ZrHf3C2S2 (P-6m2, #187), ordered P-6m2 structure with 20% unlike-atom pairs by DFT (PBEsol) => volume 15 Å³/atom
AlCa2LiSe4 (I-4, #82) by sX-LDA => volume 27 Å³/atom
CrMoV2N4 (P-6m2, #187) by DFT (PBEsol) => volume 9 Å³/atom
Cu2Pd4YSi (R-3m, #166), biaxial ε∥ = -1.5%, (0001) plane by r2SCAN+D3(BJ)-ATM+SOC => volume 15 Å³/atom
RuTeCl (P1, #1) by rev-vdW-DF2 => volume 23 Å³/atom
W3Si2 (P4/mbm, #127) by SG4 => volume 14 Å³/atom
SnNi2La2SiN2 (P4mm, #99) by hybrid DFT (HSE06) => volume 16 Å³/atom
VTlBa2O6 (R-3, #148) by DFT (PBEsol) => volume 14 Å³/atom